Simulation summary

According to HSE06, hexagonal RuGa2Al6 (P-62m) has a D(E) averaged from about 0.2 eV below to about 0.2 eV above EF of 0.209 states/eV per atom, a GH of 60.77 GPa, a Hill-averaged Young's modulus of 151.6 GPa, a second-order elastic constant C11 of 213.1 GPa, a second-order elastic constant C12 of 72.98 GPa and a second-order elastic constant C13 of 46.11 GPa. According to WC, orthorhombic Mn2FeNi (Pmm2) (under 4 GPa pressure) has a D(E) averaged from about 0.2 eV below to about 0.2 eV above EF of 1.138 states/eV per atom and a Fermi velocity averaged over the Fermi surface of 2.225 10⁵ m/s. At the rSCAN level, trigonal Fe2Co3Sn (P-3m1) (using the Fe2Co3Ge cell parameters) shows a D(E) averaged from about 0.2 eV below to about 0.2 eV above EF of 0.384 states/eV per atom, a spin polarization near EF of -26.93 % and a maximum site-projected spin moment of 3.050 Bohr magnetons. At the HISS level, cubic Mn3Pb (Fm-3m) (remark: not the ground state) shows a D(E) averaged from about 0.2 eV below to about 0.2 eV above EF of 0.669 states/eV per atom, a spin polarization near EF of -37.49 % and a maximum site-projected spin moment of 4.732 Bohr magnetons. According to PBEsol, hexagonal LaCd2 (P6/mmm) has a D(E) averaged from about 0.2 eV below to about 0.2 eV above EF of 0.670 states/eV per atom, a Fermi velocity averaged over the Fermi surface of 5.080 10⁵ m/s, a polarization-averaged intraband plasma energy of 4.543 eV, an ωp (basal plane) of 3.640 eV, a Drude ħω_p (c-axis component) of 5.952 eV and a ⟨ρλ⟩ (orientational average) of 12.95 10⁻¹⁶ Ω m². According to LDA (VWN), tetragonal Y2LiSn (P4/mmm) has a D(E) averaged from about 0.2 eV below to about 0.2 eV above EF of 0.838 states/eV per atom and a Fermi velocity averaged over the Fermi surface of 3.032 10⁵ m/s. According to r2SCAN, hexagonal Ti4NiGaC2 (P-6m2) has a D(E) averaged from about 0.2 eV below to about 0.2 eV above EF of 0.449 states/eV per atom. According to SOGGA, ZrSn2 (Cmcm) has a D(E) averaged from about 0.2 eV below to about 0.2 eV above EF of 0.355 states/eV per atom. At the HISS level, Tm2In (P63/mmc) (at 4 GPa) (remark: doubtful: the cells may be in different spin or electronic states, so their differences needn't come from the stated change) shows a D(E) averaged from about 0.2 eV below to about 0.2 eV above EF of 0.160 states/eV per atom, a spin polarization near EF of -4.39 % and a maximum site-projected spin moment of 2.003 Bohr magnetons. At the HSE06 level, Sc3Ru2Ga (P4/mmm) shows a D(E) averaged from about 0.2 eV below to about 0.2 eV above EF of 0.357 states/eV per atom. At the PBEsol level, hexagonal ZrAuAg4 (P6/mmm) shows a D(E) averaged from about 0.2 eV below to about 0.2 eV above EF of 0.545 states/eV per atom, a GH of 32.44 GPa, a Hill-averaged Young's modulus of 89.84 GPa, a second-order elastic constant C11 of 194.3 GPa, a second-order elastic constant C12 of 114.8 GPa and a second-order elastic constant C13 of 67.83 GPa. At the r2SCAN level, Mo3Cu (Cmmm) (on the lattice of V3Cu) shows a D(E) averaged from about 0.2 eV below to about 0.2 eV above EF of 0.495 states/eV per atom and a Fermi velocity averaged over the Fermi surface of 7.518 10⁵ m/s. At the N12 level, monoclinic In4N2PSb (Cm) shows a D(E) averaged from about 0.2 eV below to about 0.2 eV above EF of 0.181 states/eV per atom. According to r2SCAN, orthorhombic MoPd (Pmma) has a D(E) averaged from about 0.2 eV below to about 0.2 eV above EF of 0.769 states/eV per atom and a Fermi velocity averaged over the Fermi surface of 3.938 10⁵ m/s. At the v2-sregTM level, L21 TaNi2Al (-0.5% (001) biaxial strain) shows a D(E) averaged from about 0.2 eV below to about 0.2 eV above EF of 0.570 states/eV per atom and a Fermi velocity averaged over the Fermi surface of 3.621 10⁵ m/s. At the v2-sregTM level, rhombohedral ordered InP0.5Sb0.5 (R3m) (under 6 GPa pressure) shows a D(E) averaged from about 0.2 eV below to about 0.2 eV above EF of 0.026 states/eV per atom. At the HSE06 level, tetragonal Pt8Ag (I4/mmm) shows a D(E) averaged from about 0.2 eV below to about 0.2 eV above EF of 0.800 states/eV per atom. At the r2SCAN+rVV10 level, monoclinic Mg2CoZn2Cd (C2/m) shows a D(E) averaged from about 0.2 eV below to about 0.2 eV above EF of 0.325 states/eV per atom, a spin polarization near EF of -36.59 % and a maximum site-projected spin moment of 1.554 Bohr magnetons. At the TM level, hexagonal ZrTiGe (P-62m) shows a D(E) averaged from about 0.2 eV below to about 0.2 eV above EF of 0.607 states/eV per atom. According to r2SCAN, rhombohedral Sc2SnC (R-3m) has a D(E) averaged from about 0.2 eV below to about 0.2 eV above EF of 0.344 states/eV per atom, a Fermi velocity averaged over the Fermi surface of 5.503 10⁵ m/s, a polarization-averaged intraband plasma energy of 4.764 eV, a ⟨ρλ⟩ (orientational average) of 17.78 10⁻¹⁶ Ω m² and a resistivity–mean free path product in the basal plane of 13.49 10⁻¹⁶ Ω m². According to PBEsol, A15-type V3Ge (uniaxial strain ∥ [110]: -2.4%) has a D(E) averaged from about 0.2 eV below to about 0.2 eV above EF of 1.421 states/eV per atom, a strain energy per atom of 1.644 meV per atom and a uniaxial stress σ (positive in tension) of -3.145 GPa. According to LDA+SOC, tetragonal LaLi4Ag2 (I4/mmm) has a D(E) averaged from about 0.2 eV below to about 0.2 eV above EF of 0.645 states/eV per atom. According to HSE06, tetragonal Co2ZrGe2 (I4/mmm) (-0.8% (110) biaxial strain) has a D(E) averaged from about 0.2 eV below to about 0.2 eV above EF of 0.324 states/eV per atom, a strain energy per atom of 2.214 meV per atom and a mean in-plane normal stress in the tension-positive convention of -3.201 GPa. At the TM level, Mg2LaZn2 (I4/mmm) (-1% biaxial strain in the (110) plane) (remark: doubtful: the cell isn't fully relaxed) shows a D(E) averaged from about 0.2 eV below to about 0.2 eV above EF of 0.835 states/eV per atom, a strain energy per atom of 2.353 meV per atom and a mean in-plane normal stress in the tension-positive convention of -1.052 GPa.